DFT results

| Crystal | Symmetry | Case | Method | Result |
|---|---|---|---|---|
| ordered FeGe0.5Si0.5 | P-6m2 | +2% biaxial strain in the (0001) plane | GGA-PBE | density of states within about 0.4 eV of the Fermi level 0.840 states/eV per atom; spin polarisation near the Fermi level -58.20 %; largest spin moment on one atom 1.166 μB |
| Bi | Im-3m | - | AM05 | density of states within about 0.2 eV of the Fermi level 0.640 states/eV per atom; mean Fermi velocity 13.83 10⁵ m/s |
| yttrium scandium indium nitride (Y2ScInN4) | C2/m | - | r²SCAN | calculated band gap 1.34 eV |
| Sc5InN6 | P2/m | - | WC | mean electron effective mass 0.25 m_e |